gaseous ZnCl(iPr-amd) (name: chloro(N,N'-diisopropylacetamidinato)zinc) was studied in G0W0@ωB97X-D3(BJ)//ωB97X-D3(BJ) (remark: not checked against measurements), where its binding energy of occupied level 2 (counted from the highest, with levels of like energy grouped) equals 10.0 eV, its binding energy of occupied level 3 (counted from the highest, with levels of like energy grouped) equals 10.7 eV, its binding energy of occupied level 4 (counted from the highest, with levels of like energy grouped) equals 10.7 eV, its binding energy of occupied level 5 (counted from the highest, with levels of like energy grouped) equals 11.0 eV, its binding energy of occupied level 6 (counted from the highest, with levels of like energy grouped) equals 11.6 eV and its binding energy of occupied level 7 (counted from the highest, with levels of like energy grouped) equals 12.3 eV. gaseous GaCl(OH)2 (name: chlorodihydroxogallium) was studied in G0W0@ωB97X-D3(BJ)//ωB97X-D3(BJ) (remark: not checked against measurements), where its binding energy of occupied level 2 (counted from the highest, with levels of like energy grouped) equals 12.1 eV, its binding energy of occupied level 3 (counted from the highest, with levels of like energy grouped) equals 12.5 eV, its binding energy of occupied level 4 (counted from the highest, with levels of like energy grouped) equals 13.0 eV, its binding energy of occupied level 5 (counted from the highest, with levels of like energy grouped) equals 13.5 eV, its binding energy of occupied level 6 (counted from the highest, with levels of like energy grouped) equals 15.1 eV and its binding energy of occupied level 7 (counted from the highest, with levels of like energy grouped) equals 16.4 eV. gaseous GaMe(NH2)2 (name: diamido(methyl)gallium) was studied in G0W0@ωB97X-D3(BJ)//ωB97X-D3(BJ) (remark: not checked against measurements), where its binding energy of occupied level 2 (counted from the highest, with levels of like energy grouped) equals 9.9 eV, its binding energy of occupied level 3 (counted from the highest, with levels of like energy grouped) equals 10.8 eV, its binding energy of occupied level 4 (counted from the highest, with levels of like energy grouped) equals 12.5 eV, its binding energy of occupied level 5 (counted from the highest, with levels of like energy grouped) equals 14.1 eV, its binding energy of occupied level 6 (counted from the highest, with levels of like energy grouped) equals 15.4 eV and its binding energy of occupied level 7 (counted from the highest, with levels of like energy grouped) equals 16.1 eV. gaseous GaH(OMe)2 (name: hydridodimethoxogallium) was studied in G0W0@ωB97X-D3(BJ)//ωB97X-D3(BJ) (remark: not checked against measurements), where its binding energy of occupied level 2 (counted from the highest, with levels of like energy grouped) equals 10.7 eV, its binding energy of occupied level 3 (counted from the highest, with levels of like energy grouped) equals 10.9 eV, its binding energy of occupied level 4 (counted from the highest, with levels of like energy grouped) equals 11.2 eV, its binding energy of occupied level 5 (counted from the highest, with levels of like energy grouped) equals 13.2 eV, its binding energy of occupied level 6 (counted from the highest, with levels of like energy grouped) equals 14.6 eV and its binding energy of occupied level 7 (counted from the highest, with levels of like energy grouped) equals 15.0 eV. gaseous InMeBr2 (name: dibromo(methyl)indium) was studied in G0W0@ωB97X-D3(BJ)//ωB97X-D3(BJ) (remark: not checked against measurements), where its binding energy of occupied level 2 (counted from the highest, with levels of like energy grouped) equals 10.5 eV, its binding energy of occupied level 3 (counted from the highest, with levels of like energy grouped) equals 11.0 eV, its binding energy of occupied level 4 (counted from the highest, with levels of like energy grouped) equals 11.5 eV, its binding energy of occupied level 5 (counted from the highest, with levels of like energy grouped) equals 14.3 eV, its binding energy of occupied level 6 (counted from the highest, with levels of like energy grouped) equals 14.9 eV and its binding energy of occupied level 7 (counted from the highest, with levels of like energy grouped) equals 22.7 eV. gaseous AlMe2Ph (name: dimethyl(phenyl)aluminium) was studied in G0W0@ωB97X-D3(BJ)//ωB97X-D3(BJ) (remark: not checked against measurements), where its binding energy of occupied level 2 (counted from the highest, with levels of like energy grouped) equals 9.8 eV, its binding energy of occupied level 3 (counted from the highest, with levels of like energy grouped) equals 10.2 eV, its binding energy of occupied level 4 (counted from the highest, with levels of like energy grouped) equals 12.0 eV, its binding energy of occupied level 5 (counted from the highest, with levels of like energy grouped) equals 12.4 eV, its binding energy of occupied level 6 (counted from the highest, with levels of like energy grouped) equals 12.5 eV and its binding energy of occupied level 7 (counted from the highest, with levels of like energy grouped) equals 13.7 eV. Within G0W0@ωB97X-D3(BJ)//ωB97X-D3(BJ), gaseous InH2(OEt) (name: ethoxodihydridoindium) (remark: not checked against measurements) is found to have a binding energy of occupied level 2 (counted from the highest, with levels of like energy grouped) of 11.2 eV, a binding energy of occupied level 3 (counted from the highest, with levels of like energy grouped) of 12.8 eV, a binding energy of occupied level 4 (counted from the highest, with levels of like energy grouped) of 13.1 eV, a binding energy of occupied level 5 (counted from the highest, with levels of like energy grouped) of 13.6 eV, a binding energy of occupied level 6 (counted from the highest, with levels of like energy grouped) of 14.4 eV and a binding energy of occupied level 7 (counted from the highest, with levels of like energy grouped) of 15.3 eV. Within G0W0@ωB97X-D3(BJ)//ωB97X-D3(BJ), gaseous Mg(allyl)2 (name: bis(allyl)magnesium) (remark: not checked against measurements) is found to have a binding energy of occupied level 2 (counted from the highest, with levels of like energy grouped) of 11.3 eV, a binding energy of occupied level 3 (counted from the highest, with levels of like energy grouped) of 12.3 eV, a binding energy of occupied level 4 (counted from the highest, with levels of like energy grouped) of 13.0 eV, a binding energy of occupied level 5 (counted from the highest, with levels of like energy grouped) of 13.3 eV, a binding energy of occupied level 6 (counted from the highest, with levels of like energy grouped) of 14.6 eV and a binding energy of occupied level 7 (counted from the highest, with levels of like energy grouped) of 16.1 eV. gaseous Al(tBu)Cl2 (name: (tert-butyl)dichloroaluminium) was studied in G0W0@ωB97X-D3(BJ)//ωB97X-D3(BJ) (remark: not checked against measurements), where its binding energy of occupied level 2 (counted from the highest, with levels of like energy grouped) equals 11.8 eV, its binding energy of occupied level 3 (counted from the highest, with levels of like energy grouped) equals 12.1 eV, its binding energy of occupied level 4 (counted from the highest, with levels of like energy grouped) equals 12.2 eV, its binding energy of occupied level 5 (counted from the highest, with levels of like energy grouped) equals 12.5 eV, its binding energy of occupied level 6 (counted from the highest, with levels of like energy grouped) equals 13.3 eV and its binding energy of occupied level 7 (counted from the highest, with levels of like energy grouped) equals 13.5 eV. gaseous In(tBu)3 (name: tris(tert-butyl)indium) was studied in G0W0@ωB97X-D3(BJ)//ωB97X-D3(BJ) (remark: not checked against measurements), where its binding energy of occupied level 2 (counted from the highest, with levels of like energy grouped) equals 11.0 eV, its binding energy of occupied level 3 (counted from the highest, with levels of like energy grouped) equals 11.4 eV, its binding energy of occupied level 4 (counted from the highest, with levels of like energy grouped) equals 11.6 eV, its binding energy of occupied level 5 (counted from the highest, with levels of like energy grouped) equals 13.0 eV, its binding energy of occupied level 6 (counted from the highest, with levels of like energy grouped) equals 13.4 eV and its binding energy of occupied level 7 (counted from the highest, with levels of like energy grouped) equals 13.6 eV. gaseous Mg(iPr-amd)2 (name: bis(N,N'-diisopropylacetamidinato)magnesium) was studied in G0W0@ωB97X-D3(BJ)//ωB97X-D3(BJ) (remark: not checked against measurements), where its binding energy of occupied level 2 (counted from the highest, with levels of like energy grouped) equals 7.4 eV, its binding energy of occupied level 3 (counted from the highest, with levels of like energy grouped) equals 9.3 eV, its binding energy of occupied level 4 (counted from the highest, with levels of like energy grouped) equals 10.1 eV, its binding energy of occupied level 5 (counted from the highest, with levels of like energy grouped) equals 10.3 eV, its binding energy of occupied level 6 (counted from the highest, with levels of like energy grouped) equals 10.9 eV and its binding energy of occupied level 7 (counted from the highest, with levels of like energy grouped) equals 11.8 eV. Within G0W0@ωB97X-D3(BJ)//ωB97X-D3(BJ), gaseous GaF2(NH2) (name: amidodifluorogallium) (remark: not checked against measurements) is found to have a binding energy of occupied level 2 (counted from the highest, with levels of like energy grouped) of 14.2 eV, a binding energy of occupied level 3 (counted from the highest, with levels of like energy grouped) of 14.5 eV, a binding energy of occupied level 4 (counted from the highest, with levels of like energy grouped) of 14.9 eV, a binding energy of occupied level 5 (counted from the highest, with levels of like energy grouped) of 15.3 eV, a binding energy of occupied level 6 (counted from the highest, with levels of like energy grouped) of 15.5 eV and a binding energy of occupied level 7 (counted from the highest, with levels of like energy grouped) of 17.4 eV. gaseous BeF2 (name: beryllium difluoride) was studied in G0W0@ωB97X-D3(BJ)//ωB97X-D3(BJ) (remark: not checked against measurements), where its binding energy of occupied level 2 (counted from the highest, with levels of like energy grouped) equals 16.2 eV, its binding energy of occupied level 3 (counted from the highest, with levels of like energy grouped) equals 17.3 eV and its binding energy of occupied level 4 (counted from the highest, with levels of like energy grouped) equals 37.2 eV. Within G0W0@ωB97X-D3(BJ)//ωB97X-D3(BJ), gaseous GaMe2(NSi2H6) (name: (disilylamido)dimethylgallium) (remark: not checked against measurements) is found to have a binding energy of occupied level 2 (counted from the highest, with levels of like energy grouped) of 10.2 eV, a binding energy of occupied level 3 (counted from the highest, with levels of like energy grouped) of 10.9 eV, a binding energy of occupied level 4 (counted from the highest, with levels of like energy grouped) of 11.9 eV, a binding energy of occupied level 5 (counted from the highest, with levels of like energy grouped) of 12.3 eV, a binding energy of occupied level 6 (counted from the highest, with levels of like energy grouped) of 12.7 eV and a binding energy of occupied level 7 (counted from the highest, with levels of like energy grouped) of 13.1 eV. Within G0W0@ωB97X-D3(BJ)//ωB97X-D3(BJ), gaseous InF3(NHMe2) (name: (dimethylamine)trifluoroindium) (remark: not checked against measurements) is found to have a binding energy of occupied level 2 (counted from the highest, with levels of like energy grouped) of 13.0 eV, a binding energy of occupied level 3 (counted from the highest, with levels of like energy grouped) of 13.3 eV, a binding energy of occupied level 4 (counted from the highest, with levels of like energy grouped) of 13.7 eV, a binding energy of occupied level 5 (counted from the highest, with levels of like energy grouped) of 14.0 eV, a binding energy of occupied level 6 (counted from the highest, with levels of like energy grouped) of 14.9 eV and a binding energy of occupied level 7 (counted from the highest, with levels of like energy grouped) of 15.5 eV. Within G0W0@ωB97X-D3(BJ)//ωB97X-D3(BJ), gaseous GaMe2(NiPr2) (name: (diisopropylamido)dimethylgallium) (remark: not checked against measurements) is found to have a binding energy of occupied level 2 (counted from the highest, with levels of like energy grouped) of 9.8 eV, a binding energy of occupied level 3 (counted from the highest, with levels of like energy grouped) of 10.2 eV, a binding energy of occupied level 4 (counted from the highest, with levels of like energy grouped) of 11.6 eV, a binding energy of occupied level 5 (counted from the highest, with levels of like energy grouped) of 12.0 eV, a binding energy of occupied level 6 (counted from the highest, with levels of like energy grouped) of 12.5 eV and a binding energy of occupied level 7 (counted from the highest, with levels of like energy grouped) of 13.5 eV.